First-principles data

formula & space group & system & theory & remark & result \\
\hline
layered hexagonal (held flat) GaN with Ca on 16.7% of the cation sites and Zr on 16.7% of the cation sites & - & clamped to the wurtzite phase's (0001) plane at -2% biaxial strain, one quasi-random Ga32Ca8Zr8N48 cell & r2SCAN+rVV10 & - & mean Bader charge of Ga 1.62 e; mean Bader charge of Ca 1.43 e; mean Bader charge of Zr 2.32 e; mean Bader charge of N -1.70 e \\
O vacancy decorated with 2 H atoms near the amorphous HfO$_2$/amorphous SiO$_2$ interface & - & 5.5 Å into the a-HfO$_2$ from interface 1 & HISS & one site in one model; not checked against measurements & binding energy (positive if bound) relative to 2 free H atoms (charge +1 before and after) 4.46 eV; binding energy (positive if bound) relative to 2 free H atoms (charge 0 before and after) 6.48 eV; binding energy (positive if bound) relative to 2 free H atoms (Fermi level at the CBM of amorphous HfO2) 6.48 eV \\
Co(CH$_2$CHCH$_2$)(CO)$_3$ + SiHCl$_3$ → Co(SiCl$_3$)(CO)$_3$ + CH$_3$CHCH$_2$ (silylation, gas phase) & - & - & PBE0-D3(BJ)//ωB97X-D3(BJ) & not checked against measurements; part of the path wasn't followed, so the barrier may be higher & activation enthalpy at 298 K (from separated reactants, singlet path) 65.8 kJ/mol \\
gas-phase formation of HfH$_4$ and SiH$_3$OCH$_3$ from HfH$_3$(CH$_3$O) and SiH$_4$ via ligand exchange & - & - & transition-state theory with Eckart tunneling on r2SCAN-D4//ωB97X-D3(BJ) & not checked against measurements; in ωB97M-V at 300 °C it's limited by the products' separation, so only an upper bound & log10 of the rate constant in cm³ molecule⁻¹ s⁻¹ (100 °C, high-pressure limit) -29.7; log10 of the rate constant in cm³ molecule⁻¹ s⁻¹ (200 °C, high-pressure limit) -25.3; log10 of the rate constant in cm³ molecule⁻¹ s⁻¹ (300 °C, high-pressure limit) -22.4; log10 of the rate constant in cm³ molecule⁻¹ s⁻¹ (400 °C, high-pressure limit) -20.4 \\
the reaction HCOOH* → HCOO* + H* on Rh(111) precovered with 1.3 acac per nm² & - & 1.57 nm² cell, acac: acetylacetonate & harmonic transition-state theory on r2SCAN+rVV10//rev-vdW-DF2 & the same calculation in rev-vdW-DF2 missed its lab check on clean surfaces' barriers; any barrier to entering the layer is left out; the slab's lower magnetic state isn't used & log10 of the reaction probability per collision from the gas (300 °C, if the layer doesn't block it) 0.0 \\
O diffusion into the Co/Si-terminated CoSi(100) surface & - & O coverage 10.3 nm⁻² (8 per cell), least strongly bound atom, lowest-energy adsorption site → lowest-energy subsurface site (depth ≤ 2.15 Å), others stay on the surface & RPBE + harmonic transition-state theory on rescaled rev-vdW-DF2 geometries and vibrations & not checked against measurements; metastable, as a structure with a displaced host atom lies lower; the highest saddle may be that of a move along the surface; the saddle leads to a state with another adatom moved & log10 of the rate constant in s⁻¹ (200 °C) -2.2; log10 of the rate constant in s⁻¹ (300 °C) 0.5; log10 of the rate constant in s⁻¹ (400 °C) 2.4 \\
bare (010) β-Ga$_2$O$_3$ & - & surface O atom (bonded to 2 Ga, and to Si of the adsorbate; level with the adsorbate-free surface's top heavy atom; one of 2 alike) beside reacted SiH2Cl2 (split into SiH2 (on O) and 2 × Cl (on Ga)), at a coverage of 0.73/nm² & HSE06 ΔSCF on r2SCAN+rVV10 geometries & its lab check passed, but had no case like this; the surface is metastable, as it has a lower form; other products may be lower & core-level O 1s binding energy (from the vacuum level of the adsorbate-free surface, calibrated to one measured line) 537.81 eV; core-level O 1s binding-energy shift (relative to the substrate's own line) 1.52 eV \\
O vacancy with 2 N in place of 2 O beside it near the interface of SiO2 on the polar faces of GaN & - & 0.7 Å into amorphous SiO$_2$ from interface 1 (Ga face, (0001), of GaN) & HSE & one site in one model; the defect moves or rebonds away from this site; includes a wider rearrangement of the stack; not checked against measurements & passivation reaction energy (negative if exothermic) exchanging atoms with N2 molecules and O2 molecules (Fermi level at mid-gap of GaN) 7.51 eV \\
a single Al adatom on Al(111) under 1.5% of biaxial compression & - & - & GGA-PBEsol & the same calculation in r2SCAN+rVV10 missed its lab check on metal adatoms & adsorption energy from the free atom (negative if bound) -2.885 eV \\
RuCp2 adsorbed on bare TaC(100) & - & coverage 0.78 per nm², intact & r2SCAN+rVV10 & partly dissociated, with a bond stretched by over 18% & net Bader charge on the adsorbate -0.45 e; work function change on adsorption -0.21 eV \\
zinc-blende GaP & F-43m & vacancy of Ga next to interstitial H, charge 0, spin 1, about C3v symmetry, nucleus: Ga with 4 P at 2.36 Å, 4.6 Å from the atom with the most spin, mean of 3 alike & HSE & the isotropic part lacks core polarization & principal ⁶⁹Ga hyperfine value (smallest in size) -5.10 MHz; principal ⁶⁹Ga hyperfine value (middle in size) -5.28 MHz; principal ⁶⁹Ga hyperfine value (largest in size) -5.60 MHz \\
rutile SnO$_2$ & No. 136 & Tc dopant on a Sn site, total spin moment of 2 μB in the +1 charge state and 3 μB in the 0 charge state & HSE & such barriers missed their lab check, and real ones can be far lower & classical capture barrier from the configuration-coordinate curves (electron capture at charge +1) 0.06 eV; Marcus capture barrier (electron capture at charge +1) 0.07 eV; classical capture barrier from the configuration-coordinate curves (hole capture at charge 0) 0.17 eV; Marcus capture barrier (hole capture at charge 0) 0.13 eV \\
luzonite Ga$_3$AlAs$_4$ & - & W dopant on an Al site, ordered alloy, chemical potentials referenced to the elemental phases & r2SCAN with HSE06 band edges & not checked against measurements & formation energy with Fermi level in mid gap 3.72 eV; most stable charge with Fermi level in mid gap 1 e \\
cubic ZnS & - & Sc dopant on a Zn site, total spin moment of 0 μB in the +1 charge state and 1 μB in the 0 charge state & HISS & such barriers missed their lab check, and real ones can be far lower & classical capture barrier from the configuration-coordinate curves (electron capture at charge +1) 0.08 eV; Marcus capture barrier (electron capture at charge +1) 0.07 eV \\
GaF$_3$(01-12) carrying one additional GaF$_3$ formula unit & - & ligand transfer F* + SiCl2(CH3)2 → Cl* + SiFCl(CH3)2, which hands Cl to the added Ga atom (originally bonded to 6 F), 2.01 nm² slab cell & HSE06-D3(BJ)//r2SCAN+rVV10 & not checked against measurements & energy of the most strongly bound state found (relative to the separated reactants) -2.01 eV \\
reaction Mo(N(CH3)2)4* → Mo(CH3NCH2)(N(CH3)2)3* + H* on Si-terminated tetragonal MoSi2(112) precovered with 6.1 Cl per nm² & - & slab cell with a surface area of 1.65 nm² & rev-vdW-DF2 & this method missed its lab check on clean surfaces' barriers; the surface itself rearranges; the layer rearranges into a higher form than its reference, and a lower one may exist; the search may have missed a lower arrangement of the layer; may include a further rebuilding of the surface; any barrier to entering the layer is left out & energy of the transition state relative to the gas-phase reactant -0.66 eV \\
hexagonal Zr & No. 194 & interstitial C atom at a prismatic edge dislocation with b = 1/3⟨11-20⟩, 1/3⟨11-20⟩(1-100) slip system, line direction ξ = [0001], 1 defect per 10.2 Å of line length & RPBE on PBEsol geometries & the same calculation in r2SCAN missed its lab check in other metals & binding energy to the dislocation (positive if they attract) 0.17 eV \\
MgZn7Se8 & F-43m & Sn on Se's site, an ordered alloy, on the 16e site with 4 Zn neighbours at a mean 2.47 Å & HSE & - & distance from the Sn atom to its nearest neighbour, Se (charge +4) 2.73 Å; displacement of the Sn atom from the lattice site (charge +4) 1.76 Å; distance from the Sn atom to its nearest neighbour, Zn (charge +1) 2.77 Å; displacement of the Sn atom from the lattice site (charge +1) 0.01 Å; distance from the Sn atom to its nearest neighbour, Zn (charge 0) 2.53 Å; displacement of the Sn atom from the lattice site (charge 0) 0.08 Å \\
cubic GaAs & No. 216 & full screw dislocation, Burgers vector 1/2⟨110⟩, line along ⟨110⟩, core structure: glide set, reconstructed with a double period, dipole array with cores 20 Å apart & dielectric-dependent r2SCAN hybrid on r2SCAN geometries & the same calculation in HSE06 missed its lab check & highest filled level above the bulk valence band (with a bulk gap of 1.37 eV) 0.15 eV; lowest empty level above the bulk valence band (with a bulk gap of 1.37 eV) 1.17 eV \\
non-crystalline In–Ga–Zn oxide with [In]:[Ga]:[Zn] = 10:1:1 & - & O atom (bonded to 2 In and 1 Ga; 2.91 Å from the defect) at an O vacancy holding one H (charge -1; as H on metal; the missing O was bonded to 3 In; nearest metals In at 1.8 Å, In at 2.2 Å, In at 2.2 Å, In at 2.9 Å and In at 3.6 Å) & LAK on r2SCAN geometries & such values missed their lab check; a learned potential made the glass; it may ionize in a larger cell; metals trap two of the electrons, and in HSE06 such forms are almost never as stable as charge +1 & quadrupole coupling C_Q of ¹⁷O 3.85 MHz \\
Hf$_{0.5}$Zr$_{0.5}$O$_2$ in the tetragonal P42/nmc phase with 6.25% silicon and 6.25% cerium substitution on the cation sublattice & - & unstressed, disorder represented by a single Hf$_{14}$Zr$_{14}$Si$_2$Ce$_2$O$_{64}$ quasirandom cell & LDA & the same calculation in r2SCAN+rVV10 missed its lab check; the tetragonal cell is distorted, and is tetragonal only on average; the cell is held, and may deform if free; linear only in small fields; functionals disagree widely; the atoms moved further after the cell was relaxed, which leaves some stress & mean static permittivity (at fixed strain) 53.3; lowest principal static permittivity (at fixed strain) 20.8; middle principal static permittivity (at fixed strain) 46.5; highest principal static permittivity (at fixed strain) 92.6 \\
second intermediate in the aqueous cleavage of the Y-O bond of Y(OH)2(H2O)-OSi(OH)3 (a cluster model of a silicate of Y) by H3PO4 & - & 3 further explicit waters, etchant at 1 mol/L, a path on which the metal first binds the new group; at this point: with the bond whole and a new group other than water on the metal & B3LYP-D4/C-PCM & - & Y-O distance (bond to the leaving group) 2.188 Å \\
gaseous MgMe(NH2) & - & name: amido(methyl)magnesium & binary-encounter-Bethe (BEB) theory on Hartree-Fock orbitals with an ωB97M-V threshold & this method missed its lab check & peak total electron-impact ionization cross section 8.94 Å² \\
Ge & - & substitutional Cu impurity, at the measured lattice, charge -1, spin 1, about C3v symmetry, nucleus: Ge with 1 Cu at 2.35 Å and 3 Ge at 2.44 to 2.46 Å, 2.35 Å from the atom with the most spin, mean of 3 alike & r2SCAN on HSE06 geometries & the ground state is unsure; probably depends on the cell's size; sensitive to the k-mesh & net spin on the atom (in its Voronoi cell) 0.151 electrons \\